## yttrium-doped TiO2 anatase (2 Y in place of titanium and 1 vacant oxygen site in 24 formula units), most stable arrangement found, zero stress, space-group symmetry Pm, ideal anatase cell axes ordered a ≤ b, clamped single domain, 0 K
r2SCAN+rVV10 with PBEsol's Born charges and ε∞ results
remark: this method missed its lab check; seems to include a switch that may be irreversible; the cell is polar, so this may be a frozen ferroelectric's response
ΔD/(ε_0 ΔE) along b between E = ±1 MV/cm: 90.4
ΔP_b at 1 MV/cm (stiffer polarity): 4.53 μC/cm2
volumetric capacitive energy density at 1 MV cm⁻¹ along b, for the field sign giving the smaller induced polarization: 2.23 J/cm³
ΔP_b from 0 to 1 MV/cm (E ∥ b, softer sense): 11.30 μC/cm2
stored energy density U under an electric field of 1 MV/cm in the more polarizable sense along b: 2.66 J/cm³

## vanadium disilicide (VSi2) in #180, free-standing (10-10) slab, 1.13 nm thick,, atomic layers: 17, termination: Si on both faces, as-cut spacing to next Si layer: 0.64 Å, temperature: 300 K, transport direction: [0001]
PBEsol on rescaled r2SCAN geometries results
remark: not checked against measurements; functionals differ widely on its moments
ballistic electrical conductance per unit width with a rigid -0.2 eV shift of the Fermi level: 4.67 G₀/nm
ballistic electrical conductance per unit width with a rigid -0.1 eV shift of the Fermi level: 4.36 G₀/nm
ballistic electrical conductance per unit width with a rigid +0.1 eV shift of the Fermi level: 4.14 G₀/nm
ballistic electrical conductance per unit width with a rigid +0.2 eV shift of the Fermi level: 3.94 G₀/nm

## solute F atom at the [1-10] symmetric tilt CSL boundary Σ27(115) in fcc Cu, area per solute atom of 1.00 nm²
RPBE results
remark: the same calculation in r2SCAN missed its lab check
segregation energy at the most stable site, relative to a substitutional site in bulk Cu (negative = favorable segregation): -0.31 eV

## Si(110), with one H on each top Si atom, etch step (*Si)(*SiH)2Si(OH) + OH(g) → (*SiH)2Si(OH)2 + *Si• (OH• breaking the Si-Si back bond), 1.25 nm² cell
r2SCAN+rVV10 results
bond length of the newly formed Si–O bond in the product state: 1.65 Å

## aluminum nitride (AlN) in #216, Mg_Al at the ISF on the (111) plane, net charge -1 e
r2SCAN (VASP) results
remark: not checked against measurements; uncertain by about 0.02 eV from the potential step across the fault
dopant segregation energy at the site closest to the fault plane, taken from the side of the polar fault with the lower dopant energy, negative values meaning segregation is favored: 0.255 eV
dopant segregation energy at the most favorable site near the fault, taken from the side of the polar fault with the lower dopant energy, negative values meaning segregation is favored: -0.022 eV

## m-zirconium dioxide, Al_{Zr}-Cl_{O}, charge +1, spin 1/2, on the O site with 3 Zr at a mean 2.09 Å, about C1 symmetry, nucleus: O with 1 Al at 1.97 Å and 3 Zr at 2.18 to 2.60 Å, 2.65 Å from the atom with the most spin
r2SCAN on HSE06 geometries results
remark: this charge is never the stable one; in a test radical the isotropic part was over 25% off the all-electron value
¹⁷O isotropic hyperfine coupling constant: -12.0 MHz
¹⁷O anisotropic hfi parameter (A∥ − a)/2: -10.2 MHz

## a-InGaZnO (In:Ga:Zn = 2:1:3), O atom (bonded to 2 In and 2 Zn; to 1 In and 2 Zn without the defect; 3.24 Å from the defect) at an O vacancy (charge +2; the missing O was bonded to 3 In and 1 Zn; nearest metals In at 2.1 Å, In at 2.4 Å, In at 2.7 Å, Zn at 2.8 Å and Zn at 3.4 Å)
r2SCAN meta-GGA results
remark: such values missed their lab check; a learned potential made the glass; includes a lasting rearrangement of the glass
electric quadrupole coupling constant C_Q of the O-17 nucleus: 1.80 MHz
η (EFG): 0.39

## parallel bilayer MgBr2, AbC AbC → AbC BcA sliding, site letters run upward through the stack, cations lowercase and anions uppercase
DFT-LDA results
remark: not checked against measurements
lattice constant (fixed at the monolayer value): 3.756 Å
sliding barrier starting from the AbC AbC stacking configuration: 11.08 meV per unit cell
area-normalized sliding barrier from AbC AbC stacking: 0.907 meV Å⁻²
barrier for layer sliding away from the AbC BcA registry: 9.31 meV per unit cell
maximum interlayer shear stress for sliding out of AbC AbC stacking: 210 MPa

## nickel germanide (NiGe) in #62, MnP-type cell with c > a > b, [001] shear loading on (010), otherwise stress-free
r2SCAN meta-GGA results
minimum eigenvalue of the acoustic tensor at 8.8% shear strain: 7.4 GPa

## reaction ScBr3* + SiH3* → ScBr2* + SiH3Br* on Sc/Si-terminated ScSi(010) (axes c < a < b)
rev-vdW-DF2 results
remark: this method puts whole depositions too far uphill
reaction energy relative to isolated adsorbed species, without coadsorbate interactions: 1.76 eV

## low quartz (silica), P_{Si}-S_{O}, charge 0, spin 1/2, about C1 symmetry, nucleus: S with 1 Si at 2.06 Å and 1 P at 2.23 Å, part of the defect, 2.23 Å from the atom with the most spin
r2SCAN on HSE06 geometries results
remark: this charge is never the stable one; the isotropic part lacks core polarization
³³S hfcc a_iso: 46.5 MHz
³³S axial hyperfine coupling constant b (where A∥ = a + 2b): 37.6 MHz

## amorphous SiBCN with 8 at.% H (Si28B24N54C8H10 model), reaction Si-N + CH3OH → Si-OCH3 + H-N of one molecule with one Si-N bond, for one representative 1.75 Å Si–N bond, attacked Si coordinated by 4 N, leaving N by 3 Si, at 99° and 125° to the breaking bond
r2SCAN+rVV10 results
remark: barely checked against measurements; the glass is a bond-switching model; other bonds change too; this glass's gap and easiest reactions may be those of defects; probably about 0.2 eV too low, to judge by coupled cluster on molecules; the attacked bond doesn't fully break
energy of the transition state with respect to the separated reactants (free molecule and glass): 2.99 eV
E_a (from the molecule's lowest state next to the bond): 3.95 eV

## HfO2 (polar orthorhombic, No. 29) doped with Y and Nb on 6.25% and 6.25% of the cation sites respectively, (001) film, in-plane biaxial strain -2%, a single quasi-random Hf28Y2Nb2O64 configuration, best (lowest) unconstrained path found for reversing P in 32 f.u.
HSE06 on r2SCAN+rVV10 geometries results
calculated band gap E_g (at the transition state): 4.7 eV

## vacuum-separated HfO2 (101) slab containing 8 cation planes and constructed from the non-centrosymmetric orthorhombic structure (space group Pca2_1), P ∥ c, F⁻(ads) on the P+ face and substitutional F_O on the P− face, 2 of each per 36 Å² cell
r2SCAN+rVV10 results
remark: not checked against measurements; it may have no barrier to the lower form; only metastable
magnitude of the in-plane cation–anion polar displacement at the film center: 0.346 Å

## the reaction SiH3Cl* → SiH2Cl* + H* on Si-terminated NiSi2(111) precovered with 7.8 CO per nm², 1.15 nm² cell
optB88-vdW//rev-vdW-DF2 results
remark: the same calculation in rev-vdW-DF2 missed its lab check on clean surfaces' barriers; the layer has a lower arrangement that the search missed; the surface itself rearranges; counts from the reactant's rearranged layer; the layer is metastable
transition-state level on the energy profile, with the gas-phase reactant as zero: 0.61 eV
ΔE_TS relative to the clean surface (gas-phase reference for both): 0.40 eV

## 4H-silicon carbide, Cl_{C} center, 4H polytype, charge 0, Cs symmetry, atom: the defect's Cl, with 4 Si as neighbours
r2SCAN meta-GGA results
maximum eigenvalue of the atom's 3×3 on-site Hessian block (all other atoms frozen): 11.5 eV/Å²
second-largest eigenvalue of the single-atom Hessian (all other atoms frozen): 10.4 eV/Å²
on-site force constant along the softest direction (all other atoms fixed): 7.33 eV/Å²